Calculated properties

a-SiO2 (4.1 OH/nm²), reaction O-H* + Ru(EtCp)2 → O-Ru(EtCp)* + EtCpH (Ru(EtCp)2 = bis(ethylcyclopentadienyl)ruthenium) at a full inhibitor layer of trimethoxy(phenyl)silane (bound by SiPh(OMe)3 + H* → SiC8H11O2* + CH4O; 2.1 per nm²), less one molecule per cell,, 1.45 nm² cell, gas at 10 Pa / transition-state theory on ωB97M-V//r2SCAN+rVV10 (remark: not checked against measurements; one patch of a glass that a learned potential made; the reference layer relaxed to a lower form; the slab has a lower form; with estimated vibrations) / Arrhenius activation energy of the reaction from the adsorbed state at 250 °C: 2.15 eV / common logarithm of the forward reaction rate coefficient (per second, from the adsorbed state) at 250 °C: -7.8 / common logarithm of the rate coefficient for the reverse process (per second) at 250 °C: 6.2 / Arrhenius activation energy for product desorption into the gas phase at 250 °C: 1.60 eV / base-10 logarithm of the product desorption rate constant in s⁻¹ at 250 °C: 0.6 / log10 of the forward turnover frequency in s⁻¹ at 250 °C, neglecting the reverse reaction: -12.5